First-principles data

According to PBEsol, Y3LuSi4 (space group Cm) has a B0 of 94 GPa.